## rutile VO2, (100) surface plane, 11.4 Å film
DFT (PBE) results
remark: doubtful
density of states within about 0.2 eV of the Fermi level: 0.650 states/eV per atom

## Ni2InBi (Pmn2_1), (100) surface plane, 8.0 Å film
DFT (PBEsol) results
density of states within about 0.2 eV of the Fermi level: 0.649 states/eV per atom

## CrB (Cmcm)
WC results
density of states within about 0.2 eV of the Fermi level: 0.667 states/eV per atom
mean Fermi velocity: 3.403 10⁵ m/s

## TaW (Cmmm), (010) surface plane, 18.5 Å film
WC results
density of states within about 0.2 eV of the Fermi level: 0.802 states/eV per atom